{"compound": "Cu₂Ga₂Te₃Se", "space_group": "C2, #5", "method": "r2SCAN meta-GGA", "band gap's slope at 300 K [meV/K]": -0.26, "band gap's zero point shift [meV]": -39, "band gap's shift at 300 K [meV]": -92, "band gap's change from 0 to 300 K [meV]": -53, "mean electronic permittivity": 11.20}